First-principles data

Q: What does HISS give for the neutral Mn vacancy in MnNbAs in P-62m (27-atom supercell) (remark: not the ground state)?
A: The density of states within about 0.4 eV of the Fermi level is 0.329 states/eV per atom, the spin polarisation near the Fermi level is 20.33 %, the net spin moment of the cell is 30.17 μB and the largest spin moment on one atom is 4.061 μB.

Q: What does r²SCAN give for a neutral Ga-on-As antisite defect in GaBa2AsP in Pmmn (30-atom supercell, referenced to the pure elements)?
A: The formation energy is 2.3 eV.

Task: estimate the GGA-PBEsol result for Au2RhSr8 (1 1 0) in C2/m (7.6 Å thick film).
Answer: work function 2.6 eV

Q: What does BLYP give for SnNi6Sr2 in C2/m?
A: The volume is 18 Å³ per atom.

Task: estimate the HSE result for a sheet of Sn2Te2Se in R-3m (1 layer) (remark: doubtful: the k-mesh, or the interpolation on it, may be too coarse).
Answer: density of states within about 0.2 eV of the Fermi level 0.348 states/eV per atom

Task: estimate the GGA-PBEsol result for Ni3Co3Fe in R3m.
Answer: density of states within about 0.2 eV of the Fermi level 1.153 states/eV per atom, spin polarisation near the Fermi level -65.88 % and largest spin moment on one atom 2.348 μB

Task: estimate the r²SCAN result for In replacing Cu in AlCuPt2 in P4/mmm (on 1 of 8 sublattice sites).
Answer: substitution energy 0.3 eV

Q: What does PBEsol+D3 give for a neutral interstitial H atom in AlGaIn4As6 in Pm (24-atom supercell, referenced to the pure elements) (remark: doubtful: it includes the strain energy of another functional's geometry)?
A: The formation energy is 1.1 eV.

Task: estimate the r²SCAN result for a neutral Cu-on-Ti antisite in TiCu2Ge in P4/mmm (32-atom cell).
Answer: density of states within about 0.4 eV of the Fermi level 0.519 states/eV per atom

Q: What does r2SCAN+rVV10 give for vanadium replacing Ti in AlTiN in I-4m2 (on 1 of 10 sublattice sites) (remark: doubtful: it includes the strain energy of another functional's geometry)?
A: The substitution energy is 0.5 eV.

Q: What does HSE give for Ca replacing Ag in CdAg2SiS2Se2 in C2 (on 1 of 8 sublattice sites)?
A: The calculated widest gap near the Fermi level is 1.537 eV and the calculated gap between filled and empty levels is 0.000 eV.

Task: estimate the OFR2 result for the neutral O vacancy (site 2 of 2) in VTi2O6 in P4_2/mnm (36-atom supercell).
Answer: net spin moment of the cell 6 μB and largest spin moment on one atom 1.332 μB